Computed values

Formula & Symmetry & Case & Functional & Enthalpy difference with respect to the octahedral 1T structure [meV per atom] \\
\hline
HfSe2 & Pa-3 & at 2 GPa & PBE+D3(BJ) & 284.1 \\